According to r2SCAN+rVV10, Si₃Te₄ in R3̄m has a lowest optical phonon at the zone centre (negative if imaginary) of 37.65 cm⁻¹. At the DFT (r2SCAN) level, TiSi2-type TiGe₂ (under uniaxial strain of -1% in the [001] direction) shows a lowest optical phonon at the zone centre (negative if imaginary) of 96.34 cm⁻¹. According to hybrid DFT (HSE06), GaMoO₄F in P4/nmm (pressure: 4 GPa) has a lowest optical phonon at the zone centre (negative if imaginary) of -91.54 cm⁻¹. At the PET-MAD-S 1.6 (machine-learned potential) level, Cs₄TlF₅ in I4 shows a lowest optical phonon at the zone centre (negative if imaginary) of 20.55 cm⁻¹. At the PET-OMat-S (machine-learned potential) level, Ba₂RuTaO₆ in Fm3̄m shows a lowest optical phonon at the zone centre (negative if imaginary) of 118.1 cm⁻¹. At the DFT (PBEsol) level, Cs₂CuCl in Cmcm (lattice fixed to that of Cs₂AgCl) shows a lowest optical phonon at the zone centre (negative if imaginary) of 16.90 cm⁻¹. According to DFT (r2SCAN), NbCo4Al in F-43m (+0.75% uniaxial strain along [001]) has a lowest optical phonon at the zone centre (negative if imaginary) of 25.75 cm⁻¹. According to SevenNet-0 (machine-learned potential), Ba₂Co₂Zn in R3̄m (remark: doubtful: it relaxed to a cell whose proportions differ from the given one's by over 8%) has a lowest optical phonon at the zone centre (negative if imaginary) of 34.88 cm⁻¹. According to DFT (PBEsol), AgCdInSe3 in Cm has a lowest optical phonon at the zone centre (negative if imaginary) of 28.05 cm⁻¹. At the DFT-LDA level, D022 VAl3 in I4/mmm (+0.5% biaxial strain in the (110) plane) shows a lowest optical phonon at the zone centre (negative if imaginary) of 220.3 cm⁻¹. According to hybrid DFT (HSE06), Zn4SSe2Te in Pmm2 (+1.2% shear strain between [100] and [010]) has a lowest optical phonon at the zone centre (negative if imaginary) of 53.49 cm⁻¹. According to hybrid DFT (HSE06), RbCaSbBr₆ in P312 has a lowest optical phonon at the zone centre (negative if imaginary) of 24.13 cm⁻¹.